First-principles data

Calculations on CaIn2O4 (Cmcm) with HSE06+BSE yield a refractive index n at 589 nm with electron-hole interaction of 2.167.
With HSE06, we obtain for InMnGaF6 (P312) (-1.5% biaxial strain in the (0001) plane) a net spin moment of 0.6 μB per atom.
With PET-OMat-S (machine-learned potential), we obtain for CsOsF6 (R-3) ([1-100] axis strained uniaxially by +1.5%) a strain energy Es of 0.844 meV per atom and a uniaxial stress σ (positive in tension) of 0.413 GPa.
Calculations on Sc2RuCo (Fm-3m) with PET-OMAD-S (machine-learned potential) yield a Hill-averaged shear modulus GH of 60.94 GPa, a VRH-averaged elastic modulus E of 158.6 GPa, a c11 of 240.5 GPa, a c12 of 79.50 GPa, a c44 of 50.53 GPa and an isotropic Poisson ratio (VRH) of 0.301.